First-principles data

TM run on Sr2ZrTaO6 (space group I4/m) (remark: doubtful: it includes the strain energy of another functional's geometry) finished: heat of formation = -3.18 eV per atom
HSEsol run on tetragonal V2PdCu (space group P4/mmm) finished: density of states N(E) averaged over approximately E_F ± 0.2 eV = 0.568 states/eV per atom, average electron speed at the Fermi level = 4.411 10⁵ m/s, Voigt–Reuss–Hill shear modulus = 78.64 GPa, Hill-averaged Young's modulus = 210.4 GPa, elastic stiffness constant C11 = 271.0 GPa, elastic stiffness constant C12 = 239.8 GPa
HSE run on cubic In2MnZnF6 (space group Fm-3m), -1% uniaxial deformation along [110] finished: magnetic moment per atom = 0.50 μB/atom
GGA-PBEsol run on tetragonal CsFe2Bi2 (space group I4/mmm) finished: magnetic moment per atom = 0.90 μB/atom